crystal & system & method & remark & result \\
\hline
hydroxylated α-Al2O3(0001), with 15.3 bridging OH per nm² & band of the rock of SiH3 bonded to O (the lower in wavenumber of 2 such; one mode per cell) at the reacting site after the step O-H* + SiH3(NSi2H6) → O-SiH3* + disilazane, 1.4 nm² cell & DFT (PBEsol) & not checked against measurements; the product may have lower forms; rough, from few k-points & sum of the two in-plane components of the infrared intensity per cell 190 km/mol \\
the Σ3 (11-1)/(-1-15)[1-10] asymmetric tilt grain boundary in fcc Ag & - & DFT (r2SCAN) & a lower structure may exist; may depend on the cell's size; the boundary is a wide layer & d_min(Ag-Ag) 2.72 angstrom \\
gaseous AuCl(CNMe) & name: chloro(methyl isocyanide)gold & PBE0-D3(BJ)//ωB97X-D3(BJ) & not checked against measurements & vertical ionization energy 9.26 eV; AIE 9.22 eV; adiabatic electron affinity 0.64 eV; negative-ion vertical detachment energy 2.01 eV \\
Cl_O defect in a-In-Ga-O (In/Ga = 2/1) & at an O site with original Ga–O bonds of 1.87 and 1.89 Å and In–O bonds of 2.41 and 2.47 Å & DFT (r2SCAN) & a learned potential made the glass; not checked against measurements; one site in one model; in a larger cell the conduction band may take its electrons & (+1/−1) transition level below the conduction band -0.84 eV \\